Simulation summary

1. wurtzite AlAs: rVV10 hole effective mass (harmonic mean over directions) 0.252 m₀
2. triclinic Ag2CuPO4 (P1, #1), ε_[001] = +0.8%, uniaxial: BEEF-vdW hole effective mass (harmonic mean over directions) 2.735 m₀
3. rhombohedral SbNi2GaO6 (R3, #146): PBEsol (remark: doubtful: the gap is so narrow that the bands may be inverted) hole effective mass (harmonic mean over directions) 3.502 m₀
4. tetragonal CBrN (I4mm, #107): r2SCAN+D3(BJ) (remark: doubtful) hole effective mass (harmonic mean over directions) 1.574 m₀
5. rhombohedral InF3 (R-3c, #167): LDA (remark: doubtful) hole effective mass (harmonic mean over directions) 3.341 m₀
6. orthorhombic C2N2Te2 (P212121, #19), external pressure of 2 GPa: r2SCAN+D3(BJ) (remark: doubtful: two programs disagree under rev-vdW-DF2) hole effective mass (harmonic mean over directions) 2.372 m₀
7. rhombohedral ScHI2 (R3m, #160), [1-100], [0001] shear strain component = +1.5%: mBJ hole effective mass (harmonic mean over directions) 0.943 m₀
8. hexagonal close-packed Ar, external pressure of 1 GPa: LDA hole effective mass (harmonic mean over directions) 1.722 m₀